First-principles data

With harmonic transition-state theory on rev-vdW-DF2, we obtain for the reaction MoHOF3* + H* → MoOF3* + H2* on the Mo(110) surface (remark: this method missed its lab check on barriers; only an estimate, as no saddle converged) a log₁₀(k_1/s⁻¹), forward step, per site with θ = 1 for each adsorbed reactant, T = 200 °C of 4.5, a log₁₀(k_1/s⁻¹), forward step, per site with θ = 1 for each adsorbed reactant, T = 300 °C of 6.1, a log₁₀(k_1/s⁻¹), forward step, per site with θ = 1 for each adsorbed reactant, T = 400 °C of 7.3 and a lg(k_rev/s⁻¹) at 300 °C, site-normalised, unit coverages of 8.1.
Calculations on the reaction cyclo[CH2CH2CH2CH2CH2]* → cyclo[CH2CH2CH2CH2CH]* + H* on Rh(211) with harmonic transition-state theory on optB88-vdW//rev-vdW-DF2 (remark: the same calculation in rev-vdW-DF2 missed its lab check on barriers) yield a log₁₀ of the forward rate constant k_f (s⁻¹) at 200 °C of 8.4, a log₁₀ of the forward rate constant k_f (s⁻¹) at 300 °C of 9.1, a log₁₀ of the forward rate constant k_f (s⁻¹) at 400 °C of 9.5, a lg(k_rev/s⁻¹) at 300 °C, site-normalised, unit coverages of 6.2 and a reactive sticking coefficient at 300 °C (log10) of -0.5.
With harmonic transition-state theory on RPBE//rev-vdW-DF2, we obtain for the reaction Co(cyclo[CCHCHCHCH])(Cp)* → Co(Cp)* + cyclo[CCHCHCHCH]* on Al/Co-terminated CoAl(110) (remark: may include the slab's own magnetism; the program warned about an electronic state) a log₁₀ of the forward rate constant k_f (s⁻¹) at 200 °C of 3.2, a log₁₀ of the forward rate constant k_f (s⁻¹) at 300 °C of 5.0, a log₁₀ of the forward rate constant k_f (s⁻¹) at 400 °C of 6.2 and a lg(k_rev/s⁻¹) at 300 °C, site-normalised, unit coverages of 7.2.
Calculations on the reaction Ru(dmpd)* → Ru* + dmpd* on Ru(10-11) (dmpd: 2,4-dimethylpentadienyl) with harmonic transition-state theory on r2SCAN+rVV10//rev-vdW-DF2 (remark: the same calculation in rev-vdW-DF2 missed its lab check on barriers; no saddle, as the path falls straight to the products) yield a log₁₀ of the forward rate constant k_f (s⁻¹) at 200 °C of 8.6, a log₁₀ of the forward rate constant k_f (s⁻¹) at 300 °C of 9.4, a log₁₀ of the forward rate constant k_f (s⁻¹) at 400 °C of 9.9 and a lg(k_rev/s⁻¹) at 300 °C, site-normalised, unit coverages of 8.2.
Calculations on the step c-[CH2CH2CHCHCH](ad) → CpH(ad) + H(ad) on the (0001) facet of Co with harmonic transition-state theory on rev-vdW-DF2 (remark: this method missed its lab check on barriers) yield a log₁₀ of the forward rate constant k_f (s⁻¹) at 200 °C of 11.3, a log₁₀ of the forward rate constant k_f (s⁻¹) at 300 °C of 11.6, a log₁₀ of the forward rate constant k_f (s⁻¹) at 400 °C of 11.8 and a lg(k_rev/s⁻¹) at 300 °C, site-normalised, unit coverages of 7.4.
With harmonic transition-state theory on r2SCAN+rVV10//rev-vdW-DF2, we obtain for Cl loss from SiClI* to give SiI* and Cl* on Si-terminated C49-TiSi2(021) (a axis shortest, b axis longest) (remark: the same calculation in rev-vdW-DF2 missed its lab check on barriers; the saddle has no imaginary mode on a rigid slab; the surface itself rearranges) a log₁₀ of the forward rate constant k_f (s⁻¹) at 200 °C of 9.6, a log₁₀ of the forward rate constant k_f (s⁻¹) at 300 °C of 10.1, a log₁₀ of the forward rate constant k_f (s⁻¹) at 400 °C of 10.4 and a lg(k_rev/s⁻¹) at 300 °C, site-normalised, unit coverages of 3.6.
Calculations on O2* -> 2 O* on Si-terminated Mo3Si(110) with harmonic transition-state theory on RPBE//rev-vdW-DF2 (remark: it probably has a faster way to split) yield a log₁₀ of the forward rate constant k_f (s⁻¹) at 200 °C of 13.0, a log₁₀ of the forward rate constant k_f (s⁻¹) at 300 °C of 13.0, a log₁₀ of the forward rate constant k_f (s⁻¹) at 400 °C of 13.1 and a reactive sticking coefficient at 300 °C (log10) of 0.0.
Calculations on the reaction CCH2CH2C* + O* → CCH2CHC* + OH* on the Ir(211) surface with harmonic transition-state theory on rev-vdW-DF2 (remark: this method missed its lab check on barriers) yield a log₁₀(k_1/s⁻¹), forward step, per site with θ = 1 for each adsorbed reactant, T = 200 °C of 0.5, a log₁₀(k_1/s⁻¹), forward step, per site with θ = 1 for each adsorbed reactant, T = 300 °C of 2.7, a log₁₀(k_1/s⁻¹), forward step, per site with θ = 1 for each adsorbed reactant, T = 400 °C of 4.3 and a lg(k_rev/s⁻¹) at 300 °C, site-normalised, unit coverages of 4.2.
Calculations on TaNI2* → TaNI* + I* on the N-terminated ε-TaN(10-11) surface with harmonic transition-state theory on optB88-vdW//rev-vdW-DF2 (remark: the same calculation in rev-vdW-DF2 missed its lab check on barriers; an earlier saddle may be higher) yield a log₁₀ of the forward rate constant k_f (s⁻¹) at 200 °C of 11.1, a log₁₀ of the forward rate constant k_f (s⁻¹) at 300 °C of 11.2, a log₁₀ of the forward rate constant k_f (s⁻¹) at 400 °C of 11.4 and a lg(k_rev/s⁻¹) at 300 °C, site-normalised, unit coverages of 10.7.
Calculations on CH3Br_ads → CH3_ads + Br_ads on aluminum-terminated Al3Ti(110) with harmonic transition-state theory on RPBE//rev-vdW-DF2 yield a log₁₀ of the forward rate constant k_f (s⁻¹) at 200 °C of 4.7, a log₁₀ of the forward rate constant k_f (s⁻¹) at 300 °C of 6.1, a log₁₀ of the forward rate constant k_f (s⁻¹) at 400 °C of 7.0, a lg(k_rev/s⁻¹) at 300 °C, site-normalised, unit coverages of -6.0 and a reactive sticking coefficient at 300 °C (log10) of -9.1.
Calculations on the reaction Hf(N(CH3)2)2* → Hf(CH3NCH2)(N(CH3)2)* + H* on Hf/N-terminated HfN(100) with harmonic transition-state theory on RPBE//rev-vdW-DF2 (remark: the program warned about an electronic state; the barrier may be too low, as DFT didn't follow the whole path) yield a log₁₀ of the forward rate constant k_f (s⁻¹) at 200 °C of 8.0, a log₁₀ of the forward rate constant k_f (s⁻¹) at 300 °C of 8.8, a log₁₀ of the forward rate constant k_f (s⁻¹) at 400 °C of 9.4 and a lg(k_rev/s⁻¹) at 300 °C, site-normalised, unit coverages of 4.2.
Calculations on the elementary step CHNH* → CH* + NH* on Al-terminated γ-phase TiAl(110) with harmonic transition-state theory on RPBE//rev-vdW-DF2 yield a log₁₀ of the forward rate constant k_f (s⁻¹) at 200 °C of 9.7, a log₁₀ of the forward rate constant k_f (s⁻¹) at 300 °C of 10.4, a log₁₀ of the forward rate constant k_f (s⁻¹) at 400 °C of 10.9 and a lg(k_rev/s⁻¹) at 300 °C, site-normalised, unit coverages of -1.7.
Calculations on the reaction TaI5* → TaI4* + I* on Si-terminated TaSi2(10-12) with harmonic transition-state theory on optB88-vdW//rev-vdW-DF2 (remark: the same calculation in rev-vdW-DF2 missed its lab check on barriers; the saddle has no imaginary mode on a rigid slab; the saddle is mainly another motion than the bond's breaking; further bonds break past the saddle) yield a log₁₀ of the forward rate constant k_f (s⁻¹) at 200 °C of 11.4, a log₁₀ of the forward rate constant k_f (s⁻¹) at 300 °C of 11.6, a log₁₀ of the forward rate constant k_f (s⁻¹) at 400 °C of 11.8 and a reactive sticking coefficient at 300 °C (log10) of 0.0.
With harmonic transition-state theory on rev-vdW-DF2, we obtain for SiH2N(C(CH3)(NCH(CH3)2))(CH(CH3)2)* decomposition to SiH2* and iPr-amd* on CoSi2(110) with Co/Si termination (iPr-amd: N,N'-diisopropylacetamidinate) (remark: this method missed its lab check on barriers; the barrier may be too low, as DFT didn't follow the whole path) a log₁₀ of the forward rate constant k_f (s⁻¹) at 200 °C of 7.8, a log₁₀ of the forward rate constant k_f (s⁻¹) at 300 °C of 8.7, a log₁₀ of the forward rate constant k_f (s⁻¹) at 400 °C of 9.4 and a lg(k_rev/s⁻¹) at 300 °C, site-normalised, unit coverages of 5.7.
Calculations on SiHCl3* dissociation into SiCl3* and H* on the Si-terminated (112) surface of tetragonal MoSi2 with 16.9 preadsorbed F atoms per nm² (1.24 nm² cell) with harmonic transition-state theory on r2SCAN+rVV10//rev-vdW-DF2 (remark: the same calculation in rev-vdW-DF2 missed its lab check on clean surfaces' barriers; the surface itself rearranges; the layer rearranges into a higher form than its reference, and a lower one may exist; may include a further rebuilding of the surface; further bonds break past the saddle) yield a log₁₀ of the forward rate constant k_f (s⁻¹) at 200 °C of -27.0, a log₁₀ of the forward rate constant k_f (s⁻¹) at 300 °C of -20.1, a log₁₀ of the forward rate constant k_f (s⁻¹) at 400 °C of -15.3, a lg(k_rev/s⁻¹) at 300 °C, site-normalised, unit coverages of -9.7 and a log₁₀ of the reaction probability per gas-surface collision at 300 °C, without blocking by the layer of -32.8.
With harmonic transition-state theory on optB88-vdW//rev-vdW-DF2, we obtain for CH2OH* → CH2* + OH* on Al/Ir-terminated IrAl(110) (remark: the same calculation in rev-vdW-DF2 missed its lab check on barriers) a log₁₀ of the forward rate constant k_f (s⁻¹) at 200 °C of 9.3, a log₁₀ of the forward rate constant k_f (s⁻¹) at 300 °C of 10.0, a log₁₀ of the forward rate constant k_f (s⁻¹) at 400 °C of 10.5 and a lg(k_rev/s⁻¹) at 300 °C, site-normalised, unit coverages of 6.7.